DFT results

According to ωB97M-V/SMD//B3LYP-D4, the aqueous cleavage of the Ge-O bond of Ge(GeH3)2(OH)-OGeH3 (a cluster model of germanium's native oxide) by acid hydrolysis with H3O⁺ (1 M etchant, 3 more waters treated explicitly, associative channel) (remark: this method missed its lab check) has a gas-phase electronic energy component of the Gibbs free energy of activation at 25 °C of -92.6 kJ mol⁻¹, a contribution of implicit solvation to the free energy of activation at 25 °C of 52.0 kJ mol⁻¹, a ZPE part of the Gibbs barrier (25 °C) of 11.1 kJ mol⁻¹, a thermal enthalpy contribution to ΔG‡ at 25 °C of -3.2 kJ mol⁻¹ and a ΔG‡ − ΔH‡ at 25 °C (entropic term, −TΔS‡) of 63.5 kJ mol⁻¹.

According to ωB97M-V/SMD//B3LYP-D4, the aqueous cleavage of the Ti-O bond of Ti(OH)3-OTi(OH)3 (a cluster model of TiO2) by F⁻ (6 further explicit waters, etchant at 1 mol/L, a path on which the metal first binds the new group) (remark: this method missed its lab check; the metal has fewer neighbors than in many solids, so may react far more easily than its film; the metal may hold too few waters; ωB97M-V's barriers on metals are below measured ones; forms with a further bridge, which can be much lower, were left out) has a gas-phase electronic energy component of the Gibbs free energy of activation at 25 °C of 104.4 kJ mol⁻¹, a contribution of implicit solvation to the free energy of activation at 25 °C of -65.5 kJ mol⁻¹, a ZPE part of the Gibbs barrier (25 °C) of -3.0 kJ mol⁻¹, a thermal enthalpy contribution to ΔG‡ at 25 °C of -0.4 kJ mol⁻¹ and a ΔG‡ − ΔH‡ at 25 °C (entropic term, −TΔS‡) of 0.7 kJ mol⁻¹.

At the ωB97M-V/SMD//B3LYP-D4 level, the breaking of the gallium–oxygen bond by H₃PO₄ in water in the Ga(OH)₂(H₂O)–OIn(OH)₂(H₂O) cluster model of indium, gallium, zinc or tin oxide (for example IGZO or ITO) (3 extra explicit H2O, [etchant] = 1 M, incoming ligand coordinates to the metal first) (remark: this method missed its lab check; the metal has fewer neighbors than in many solids, so may react far more easily than its film; the metal may hold too few waters; ωB97M-V's barriers on metals are below measured ones; forms with a further bridge, which can be much lower, were left out) shows a gas-phase electronic energy component of the Gibbs free energy of activation at 25 °C of 52.4 kJ mol⁻¹, a contribution of implicit solvation to the free energy of activation at 25 °C of 10.5 kJ mol⁻¹, a ZPE part of the Gibbs barrier (25 °C) of -14.2 kJ mol⁻¹, a thermal enthalpy contribution to ΔG‡ at 25 °C of 1.9 kJ mol⁻¹ and a ΔG‡ − ΔH‡ at 25 °C (entropic term, −TΔS‡) of -4.3 kJ mol⁻¹.

According to ωB97M-V/SMD//B3LYP-D4, the cleavage of the Si–H bond in the silicon cluster model SiH(SiH₃)₂–H by HF in aqueous solution (1 further explicit water, etchant at 1 mol/L, direct path with no adduct) (remark: this method missed its lab check) has a gas-phase electronic energy component of the Gibbs free energy of activation at 25 °C of 182.3 kJ mol⁻¹, a contribution of implicit solvation to the free energy of activation at 25 °C of -76.5 kJ mol⁻¹, a ZPE part of the Gibbs barrier (25 °C) of 1.3 kJ mol⁻¹, a thermal enthalpy contribution to ΔG‡ at 25 °C of 0.7 kJ mol⁻¹ and a ΔG‡ − ΔH‡ at 25 °C (entropic term, −TΔS‡) of 38.7 kJ mol⁻¹.

At the ωB97M-V/SMD//B3LYP-D4 level, Sn–O bond cleavage in Sn(OH)-OSnOH (a cluster model of SnO) by HF₂⁻ in aqueous solution (3 extra explicit H2O, [etchant] = 1 M, incoming ligand coordinates to the metal first) (remark: this method missed its lab check; rough, as its top isn't a saddle; the metal has fewer neighbors than in many solids, so may react far more easily than its film; the metal may hold too few waters; ωB97M-V's barriers on metals are below measured ones; forms with a further bridge, which can be much lower, were left out) shows a gas-phase electronic energy component of the Gibbs free energy of activation at 25 °C of 80.0 kJ mol⁻¹, a contribution of implicit solvation to the free energy of activation at 25 °C of -35.6 kJ mol⁻¹, a ZPE part of the Gibbs barrier (25 °C) of -10.3 kJ mol⁻¹, a thermal enthalpy contribution to ΔG‡ at 25 °C of 1.9 kJ mol⁻¹ and a ΔG‡ − ΔH‡ at 25 °C (entropic term, −TΔS‡) of -6.6 kJ mol⁻¹.

At the ωB97M-V/SMD//B3LYP-D4 level, the aqueous reaction of the H₂PO₄⁻ anion with Zn(OH)(H₂O)₂-OZn(OH)(H₂O)₂ (a model cluster for oxides of In, Ga, Zn or Sn, including IGZO and ITO) that breaks the Zn-O bond (3 extra explicit H2O, [etchant] = 1 M, incoming ligand coordinates to the metal first) (remark: this method missed its lab check; the metal has fewer neighbors than in many solids, so may react far more easily than its film; the metal may hold too few waters; ωB97M-V's barriers on metals are below measured ones; forms with a further bridge, which can be much lower, were left out) shows a gas-phase electronic energy component of the Gibbs free energy of activation at 25 °C of 29.1 kJ mol⁻¹, a contribution of implicit solvation to the free energy of activation at 25 °C of -3.5 kJ mol⁻¹, a ZPE part of the Gibbs barrier (25 °C) of -4.2 kJ mol⁻¹, a thermal enthalpy contribution to ΔG‡ at 25 °C of -0.7 kJ mol⁻¹ and a ΔG‡ − ΔH‡ at 25 °C (entropic term, −TΔS‡) of 1.2 kJ mol⁻¹.

According to ωB97M-V/SMD//B3LYP-D4, the wet-etch step in which aqueous F⁻ breaks the Ge-Si bond of the SiGe cluster model GeH₂(SiH₃)-SiH₃ (no further explicit waters, etchant at 1 mol/L, direct path with no adduct) (remark: this method missed its lab check; rough, as its top isn't a saddle; with so few waters the barrier may be far off; ωB97M-V's barriers for Ge and SiGe are far above those from measured etch rates) has a gas-phase electronic energy component of the Gibbs free energy of activation at 25 °C of -65.1 kJ mol⁻¹, a contribution of implicit solvation to the free energy of activation at 25 °C of 145.0 kJ mol⁻¹, a ZPE part of the Gibbs barrier (25 °C) of -5.0 kJ mol⁻¹, a thermal enthalpy contribution to ΔG‡ at 25 °C of 1.6 kJ mol⁻¹ and a ΔG‡ − ΔH‡ at 25 °C (entropic term, −TΔS‡) of 18.2 kJ mol⁻¹.

At the ωB97M-V/SMD//B3LYP-D4 level, the water-phase oxidation of Ge-H in the germanium model cluster GeH₂(GeH₃)-H by H₂O₂ with HF (3 additional explicit water molecules, 1 M preassociated etchant, single-step oxidation) (remark: this method missed its lab check; B3LYP-D4 and ωB97M-V disagree, so the saddle may be misplaced; probably too high, as this functional overestimates saddles with a long O-O bond; ωB97M-V's barriers for Ge and SiGe are far above those from measured etch rates) shows a gas-phase electronic energy component of the Gibbs free energy of activation at 25 °C of 125.9 kJ mol⁻¹, a contribution of implicit solvation to the free energy of activation at 25 °C of -12.9 kJ mol⁻¹, a ZPE part of the Gibbs barrier (25 °C) of -9.0 kJ mol⁻¹, a thermal enthalpy contribution to ΔG‡ at 25 °C of 1.2 kJ mol⁻¹ and a ΔG‡ − ΔH‡ at 25 °C (entropic term, −TΔS‡) of 46.8 kJ mol⁻¹.

At the ωB97M-V/SMD//B3LYP-D4 level, the aqueous cleavage of the Si-Si bond of SiH(SiH3)2-SiH3 (a cluster model of silicon) by F⁻ (1 further explicit water, etchant at 1 mol/L, associative path) (remark: this method missed its lab check; with so few waters the barrier may be far off) shows a gas-phase electronic energy component of the Gibbs free energy of activation at 25 °C of -92.8 kJ mol⁻¹, a contribution of implicit solvation to the free energy of activation at 25 °C of 122.6 kJ mol⁻¹, a ZPE part of the Gibbs barrier (25 °C) of 1.0 kJ mol⁻¹, a thermal enthalpy contribution to ΔG‡ at 25 °C of 1.9 kJ mol⁻¹ and a ΔG‡ − ΔH‡ at 25 °C (entropic term, −TΔS‡) of 38.6 kJ mol⁻¹.

At the ωB97M-V/SMD//B3LYP-D4 level, VO(OH)₂–OVO(OH)₂ + H₃O⁺(aq) (V–O acid hydrolysis, V₂O₅ cluster model) (hydrolysis reaction, 3 additional explicit waters, etchant concentration 1 mol/L) (remark: this method missed its lab check; the metal has fewer neighbors than in many solids, so may react far more easily than its film; the metal may hold too few waters; ωB97M-V's barriers on metals are below measured ones; forms with a further bridge, which can be much lower, were left out) shows a gas-phase electronic energy component of the Gibbs free energy of activation at 25 °C of -20.3 kJ mol⁻¹, a contribution of implicit solvation to the free energy of activation at 25 °C of 4.4 kJ mol⁻¹, a ZPE part of the Gibbs barrier (25 °C) of 18.1 kJ mol⁻¹ and a thermal enthalpy contribution to ΔG‡ at 25 °C of -5.7 kJ mol⁻¹.

According to ωB97M-V/SMD//B3LYP-D4, In–P bond cleavage in In(OH)₂(H₂O)-PH₂ (a cluster model of InP) by OH⁻ in aqueous solution (hydrolysis reaction, 3 additional explicit waters, etchant concentration 1 mol/L) (remark: this method missed its lab check; the metal has fewer neighbors than in many solids, so may react far more easily than its film; the metal may hold too few waters; ωB97M-V's barriers on metals are below measured ones) has a gas-phase electronic energy component of the Gibbs free energy of activation at 25 °C of 109.4 kJ mol⁻¹, a contribution of implicit solvation to the free energy of activation at 25 °C of -1.4 kJ mol⁻¹, a ZPE part of the Gibbs barrier (25 °C) of -4.7 kJ mol⁻¹, a thermal enthalpy contribution to ΔG‡ at 25 °C of -0.6 kJ mol⁻¹ and a ΔG‡ − ΔH‡ at 25 °C (entropic term, −TΔS‡) of 1.3 kJ mol⁻¹.

At the ωB97M-V/SMD//B3LYP-D4 level, the aqueous oxidation of the Si-H bond of Si(OH)-H on an edge of a ten-atom cage cut from silicon and capped with H, as on a (100) face (a cluster model of silicon) by H2O2 with HF (3 further explicit waters, etchant at 1 mol/L, its parts already together, multistep oxidation) (remark: this method missed its lab check) shows a gas-phase electronic energy component of the Gibbs free energy of activation at 25 °C of 68.1 kJ mol⁻¹, a contribution of implicit solvation to the free energy of activation at 25 °C of -9.3 kJ mol⁻¹, a ZPE part of the Gibbs barrier (25 °C) of -7.2 kJ mol⁻¹, a thermal enthalpy contribution to ΔG‡ at 25 °C of -0.4 kJ mol⁻¹ and a ΔG‡ − ΔH‡ at 25 °C (entropic term, −TΔS‡) of 55.4 kJ mol⁻¹.

According to ωB97M-V/SMD//B3LYP-D4, Si–Si bond rupture in aqueous medium with NH₂O⁻ as the etching species (silicon represented by the cluster Si(SiH₃)₃–SiH₃) (1 M etchant, 3 more waters treated explicitly, associative channel) (remark: this method missed its lab check) has a gas-phase electronic energy component of the Gibbs free energy of activation at 25 °C of -16.9 kJ mol⁻¹, a contribution of implicit solvation to the free energy of activation at 25 °C of 63.5 kJ mol⁻¹, a ZPE part of the Gibbs barrier (25 °C) of -10.4 kJ mol⁻¹, a thermal enthalpy contribution to ΔG‡ at 25 °C of 2.1 kJ mol⁻¹ and a ΔG‡ − ΔH‡ at 25 °C (entropic term, −TΔS‡) of 50.0 kJ mol⁻¹.

According to ωB97M-V/SMD//B3LYP-D4, the aqueous cleavage of the B-O bond of B(OH)F-OSi(OH)3 (a cluster model of borosilicate glass) by H2F3⁻ (3 further explicit waters, etchant at 1 mol/L, associative path) (remark: this method missed its lab check; rough, as its top isn't a saddle) has a gas-phase electronic energy component of the Gibbs free energy of activation at 25 °C of 12.2 kJ mol⁻¹, a contribution of implicit solvation to the free energy of activation at 25 °C of 34.3 kJ mol⁻¹, a ZPE part of the Gibbs barrier (25 °C) of -4.9 kJ mol⁻¹, a thermal enthalpy contribution to ΔG‡ at 25 °C of 2.1 kJ mol⁻¹ and a ΔG‡ − ΔH‡ at 25 °C (entropic term, −TΔS‡) of -4.1 kJ mol⁻¹.

According to ωB97M-V/SMD//B3LYP-D4, the aqueous oxidation of the Ge-H bond of GeH2(SiH3)-H (a cluster model of SiGe) by H2SO5 (3 further explicit waters, etchant at 1 mol/L, its parts already together, one-step oxidation) (remark: this method missed its lab check; B3LYP-D4 and ωB97M-V disagree, so the saddle may be misplaced; probably too high, as this functional overestimates saddles with a long O-O bond; ωB97M-V's barriers for Ge and SiGe are far above those from measured etch rates) has a gas-phase electronic energy component of the Gibbs free energy of activation at 25 °C of 98.5 kJ mol⁻¹, a contribution of implicit solvation to the free energy of activation at 25 °C of -9.5 kJ mol⁻¹, a ZPE part of the Gibbs barrier (25 °C) of -2.5 kJ mol⁻¹, a thermal enthalpy contribution to ΔG‡ at 25 °C of 2.0 kJ mol⁻¹ and a ΔG‡ − ΔH‡ at 25 °C (entropic term, −TΔS‡) of 44.8 kJ mol⁻¹.

According to ωB97M-V/SMD//B3LYP-D4, the aqueous oxidation of the Ge-H bond of Ge(GeH3)3-H (a cluster model of germanium) by H2O2 with HF (3 further explicit waters, etchant at 1 mol/L, its parts already together, one-step oxidation) (remark: this method missed its lab check; B3LYP-D4 and ωB97M-V disagree, so the saddle may be misplaced; probably too high, as this functional overestimates saddles with a long O-O bond; ωB97M-V's barriers for Ge and SiGe are far above those from measured etch rates) has a gas-phase electronic energy component of the Gibbs free energy of activation at 25 °C of 106.4 kJ mol⁻¹, a contribution of implicit solvation to the free energy of activation at 25 °C of -9.2 kJ mol⁻¹, a ZPE part of the Gibbs barrier (25 °C) of -9.1 kJ mol⁻¹, a thermal enthalpy contribution to ΔG‡ at 25 °C of 2.6 kJ mol⁻¹ and a ΔG‡ − ΔH‡ at 25 °C (entropic term, −TΔS‡) of 48.9 kJ mol⁻¹.

According to ωB97M-V/SMD//B3LYP-D4, In(OH)₂(H₂O)–PH₂ + H₃O⁺(aq) (In–P acid hydrolysis, InP cluster model) (hydrolysis reaction, 2 additional explicit waters, etchant concentration 1 mol/L) (remark: this method missed its lab check; the metal has fewer neighbors than in many solids, so may react far more easily than its film; the metal may hold too few waters; ωB97M-V's barriers on metals are below measured ones) has a gas-phase electronic energy component of the Gibbs free energy of activation at 25 °C of 132.5 kJ mol⁻¹, a contribution of implicit solvation to the free energy of activation at 25 °C of -28.7 kJ mol⁻¹, a ZPE part of the Gibbs barrier (25 °C) of -14.5 kJ mol⁻¹, a thermal enthalpy contribution to ΔG‡ at 25 °C of -3.5 kJ mol⁻¹ and a ΔG‡ − ΔH‡ at 25 °C (entropic term, −TΔS‡) of 5.3 kJ mol⁻¹.

According to ωB97M-V/SMD//B3LYP-D4, the wet-etch step in which aqueous F⁻ breaks the Si-O bond of the SiO₂ cluster model Si(OH)₂F-OSiH₃ (no added explicit waters, c(etchant) = 1 mol dm⁻³, via an associative pathway) (remark: this method missed its lab check; with so few waters the barrier may be far off) has a gas-phase electronic energy component of the Gibbs free energy of activation at 25 °C of 28.9 kJ mol⁻¹, a contribution of implicit solvation to the free energy of activation at 25 °C of 48.2 kJ mol⁻¹, a ZPE part of the Gibbs barrier (25 °C) of -5.3 kJ mol⁻¹, a thermal enthalpy contribution to ΔG‡ at 25 °C of -0.3 kJ mol⁻¹ and a ΔG‡ − ΔH‡ at 25 °C (entropic term, −TΔS‡) of -1.0 kJ mol⁻¹.

According to ωB97M-V/SMD//B3LYP-D4, the aqueous cleavage of the Si-N bond of SiF3-NHCH3 (a cluster model of SiCN) by HF2⁻ (3 further explicit waters, etchant at 1 mol/L, associative path) (remark: this method missed its lab check; ωB97M-V's Si-N barriers are far below those from measured etch rates) has a gas-phase electronic energy component of the Gibbs free energy of activation at 25 °C of 2.5 kJ mol⁻¹, a contribution of implicit solvation to the free energy of activation at 25 °C of 71.6 kJ mol⁻¹, a ZPE part of the Gibbs barrier (25 °C) of -9.4 kJ mol⁻¹, a thermal enthalpy contribution to ΔG‡ at 25 °C of 2.0 kJ mol⁻¹ and a ΔG‡ − ΔH‡ at 25 °C (entropic term, −TΔS‡) of -7.0 kJ mol⁻¹.